Formula, Method, Remark, Result
"InAs(100)/AlInAs2(001) [zincblende (100)] stack, coincidence cell 4", hybrid DFT (HSE06), not checked against measurements, valence offset (film less substrate) 0.18 eV; conduction offset (film less substrate) -0.95 eV
Zr3GeO8(001)/SbI3(10-11) stack, r2SCAN+rVV10 with HSE06 band edges, -, valence offset (film less substrate) -2.74 eV; conduction offset (film less substrate) 0.79 eV
"I-42d CuAlSe2(101) on I-42d ZnGeAs2(101), fit 2", hybrid DFT (HSE06), this method missed its lab check, valence offset (film less substrate) -1.16 eV; conduction offset (film less substrate) 0.10 eV
B4C(010)/CdO(100) stack, r2SCAN+rVV10 with HSE06 band edges, -, valence offset (film less substrate) 0.57 eV; conduction offset (film less substrate) 3.48 eV
"MgSiAs2(110)/AgAlSe2(110) stack, coincidence cell 2", r2SCAN+rVV10 with dielectric-dependent hybrid r2SCAN band edges, this method missed its lab check, valence offset (film less substrate) 0.76 eV; conduction offset (film less substrate) -0.04 eV
P41212 SiO2(100) on I4/mmm Li2CN2(101), r2SCAN+rVV10 with HSE06 band edges, -, valence offset (film less substrate) -2.53 eV; conduction offset (film less substrate) 0.11 eV
P-3m1 SnS2(0001) on P63mc GaN(0001)A, r2SCAN+rVV10 with HSE06 band edges, -, valence offset (film less substrate) 0.66 eV; conduction offset (film less substrate) -0.25 eV
Mg3Sb2(0001)/VS4(11-1) stack, r2SCAN+rVV10 with HSE06 band edges, -, valence offset (film less substrate) 1.32 eV; conduction offset (film less substrate) 0.28 eV
"CuInS2(101)/ZnSiAs2(101) stack, coincidence cell 2", r2SCAN+rVV10 with HSE06 band edges, this method missed its lab check, valence offset (film less substrate) -0.52 eV; conduction offset (film less substrate) -1.02 eV
C2/m Sb2AsS2(20-1) on Pnma GeSe(100), r2SCAN+rVV10 with HSE06 band edges, -, valence offset (film less substrate) 0.48 eV; conduction offset (film less substrate) -0.25 eV
CaTe(100)/AgLaOS(001) stack, r2SCAN+rVV10 with HSE06 band edges, -, valence offset (film less substrate) 0.44 eV; conduction offset (film less substrate) 0.07 eV
Rb2Se(111)/Si(111) stack, r2SCAN+rVV10 with HSE06 band edges, -, valence offset (film less substrate) -0.66 eV; conduction offset (film less substrate) 0.86 eV
Dy2O3(110)/PbSe(110) stack, r2SCAN+rVV10 with HSE06 band edges, 4f levels left out, valence offset (film less substrate) -2.33 eV
SrWO4(001)/BiOF(001) stack, r2SCAN+rVV10 with HSE06 band edges, -, valence offset (film less substrate) -0.43 eV
ZnTe(110)/LaLuO3(001) stack, r2SCAN+rVV10 with HSE06 band edges, -, valence offset (film less substrate) 2.07 eV; conduction offset (film less substrate) -2.45 eV
Bi2SiO5(100)/InGa3N4(010) [wurtzite (11-20)] stack, r2SCAN+rVV10 with HSE06 band edges, -, valence offset (film less substrate) -0.88 eV
I-42d CuGaSe2(110) on Cmc21 Bi2GeO5(110), r2SCAN+rVV10 with HSE06 band edges, -, valence offset (film less substrate) 2.19 eV
P-4m2 AlInAs2(100) [zincblende (110)] on P21/m ZrS3(001), r2SCAN+rVV10 with HSE06 band edges, -, valence offset (film less substrate) 1.35 eV; conduction offset (film less substrate) 0.78 eV
I-43m Ca4Al6O13(100) on I-42m Cu2HgSiTe4(001), r2SCAN+rVV10 with HSE06 band edges, -, valence offset (film less substrate) -2.36 eV; conduction offset (film less substrate) 2.54 eV
GaSb(100)/YCuO2(11-22) stack, r2SCAN+rVV10 with HSE06 band edges, -, valence offset (film less substrate) 2.24 eV; conduction offset (film less substrate) -1.07 eV
Sr3Sn2O7(100)/InGaP2(001) [zincblende (100)] stack, r2SCAN+rVV10 with HSE06 band edges, -, valence offset (film less substrate) -2.62 eV; conduction offset (film less substrate) -0.27 eV
"InGaP2(001) [zincblende (100)]/BeTe(100) stack, coincidence cell 2", r2SCAN+rVV10, not checked against measurements, valence offset (film less substrate) -0.48 eV; conduction offset (film less substrate) -1.13 eV
P-4m2 AlInP2(100) [zincblende (110)] on C2 BaTi2O5(10-1), r2SCAN+rVV10 with HSE06 band edges, -, valence offset (film less substrate) 2.53 eV; conduction offset (film less substrate) 1.15 eV
cubic CuI(110)/InP(110) stack, r2SCAN+rVV10, not checked against measurements, valence offset (film less substrate) 0.69 eV; conduction offset (film less substrate) 1.17 eV